First-principles data

According to r2SCAN, hexagonal Sc₂RhSi₃ (P6₃/mmc) has an interband contribution to ε2 at 3 eV of 16 and an interband contribution to ε2 at 5 eV of 11.
At the r2SCAN level, HfAu (P4/nmm) shows an interband contribution to ε2 at 0.5 eV of 6.0, an interband contribution to ε2 at 0.75 eV of 7.3, an interband contribution to ε2 at 1 eV of 19, an interband contribution to ε2 at 1.25 eV of 18, an interband contribution to ε2 at 1.5 eV of 19 and an interband contribution to ε2 at 2 eV of 18.
At the r2SCAN level, tetragonal Mg₆PtGa (I4/mmm) shows an interband contribution to ε2 at 0.5 eV of 85, an interband contribution to ε2 at 0.75 eV of 67, an interband contribution to ε2 at 1 eV of 64, an interband contribution to ε2 at 1.25 eV of 44, an interband contribution to ε2 at 1.5 eV of 32 and an interband contribution to ε2 at 2 eV of 17.
At the r2SCAN level, orthorhombic Fe₃B (Cmcm) shows an interband contribution to ε2 at 3 eV of 16 and an interband contribution to ε2 at 5 eV of 7.4.